First-principles data

Hf₃Si [I4/mmm, #139], (100) surface, t_film = 8.2 Å / DFT (LDA) / calculated band gap: 0.00 eV
PdPt₄Fe [P4/mmm, #123], (110) surface, t_film = 3.9 Å / HISS / calculated band gap: 0.00 eV
NiHf₂P [P2₁/m, #11], (010) surface, t_film = 5.3 Å / DFT-PBEsol / calculated band gap: 0.00 eV
CaCl2, (101) film, about 14 Å thick / TM / calculated band gap: 5.23 eV
PtPdFe₂Ti₄Sb₄ [I4̄, #82] / GW (G0W0 from HSE06) / calculated band gap: 1.06 eV
YPd2Zn4 [P42/mnm] / HISS / calculated band gap: 0.00 eV
TaBa₂RbO₅ [Immm, #71], (100) surface, t_film = 8.1 Å / DFT-HSE06 / calculated band gap: 3.45 eV
RhPt5Pd4 [P4/mmm], (110) surface, 5.8 Å film / DFT-HSE06 / calculated band gap: 0.00 eV
ruthenium monohydride [Fm3̄m, #225], (110) surface, t_film = 9.8 Å / HISS / calculated band gap: 0.00 eV
WNiAl [Cmmm], (010) surface, 14.7 Å film / DFT-PBEsol / calculated band gap: 0.00 eV
Ru₃V [P6₃/mmc, #194], (101̄0) surface, t_film = 14.0 Å / DFT-PBEsol / calculated band gap: 0.00 eV
SrLiAs [Pnma, #62], (010) surface, t_film = 9.0 Å / BEEF-vdW / calculated band gap: 0.95 eV
In₄Pd₅Zr [P4/mmm, #123], (101) surface, t_film = 9.8 Å / DFT-HSE06 / calculated band gap: 0.00 eV
AcAt3, (0001) film, about 12 Å thick / sX-LDA / calculated band gap: 2.98 eV
HgMg₂Se₃ [Cc, #9], (010) surface, t_film = 19.1 Å / MVS / calculated band gap: 2.71 eV
CoMgAs [Pnma, #62], (010) surface, t_film = 7.9 Å / DFT (LDA) / calculated band gap: 0.00 eV
Sn₃ZrO₈ [Immm, #71] / evGW0@r²SCAN / calculated band gap: 3.91 eV
Al₂GaAs₃ [P3m1, #156] / PBEsol+D3 / calculated band gap: 1.11 eV
AgBr3 [R-3m], (11-20) surface, 6.3 Å film / SCAN+rVV10 / calculated band gap: 1.03 eV
yttrium orthotantalate [I4₁/amd, #141] / DFT-PBEsol / calculated band gap: 4.36 eV [expt.: YTaO4 (phase not stated): optical gap = 5.1 eV (absorbance spectrum)]
HfSrP₂ [R3m, #160], (112̄0) surface, t_film = 5.7 Å / HISS / calculated band gap: 0.86 eV
Y6Mg3ZnGa2 [Cm] / DFT-HSE06 / calculated band gap: 0.00 eV
AgMoZr₆ [C2/m, #12] / DFT-PBEsol (remark: doubtful: it relaxed to a cell whose proportions differ from the given one's by over 8%) / calculated band gap: 0.00 eV
HgZn₂Au₂Y₂ [C2/m, #12] / HSE12 / calculated band gap: 0.00 eV
scheelite hafnium germanate, (101) surface, t_film = 8.8 Å / vdW-DF3-opt1 / calculated band gap: 3.22 eV
ZnHgS₂ [Cm, #8] / r²SCAN+SOC / calculated band gap: 0.89 eV
HfZr2Ru3 [P-3m1], (10-10) surface, 7.9 Å film / DFT-HSE06 / calculated band gap: 0.00 eV
caesium tribromide [R3̄m, #166], (112̄0) surface, t_film = 12.8 Å / HISS+SOC / calculated band gap: 3.55 eV
Nb₂SbO₇F [Cmmm, #65] / SCAN+rVV10 / calculated band gap: 2.08 eV
Rh2CuAl [Fm-3m], (110) surface, 4.2 Å film / DFT-HSE06 / calculated band gap: 0.00 eV
Sr₂GeS₄ [Fddd, #70] / DFT-HSE06 / calculated band gap: 3.36 eV
GaInZnPd₄Sc [Immm, #71] / MS1 / calculated band gap: 0.00 eV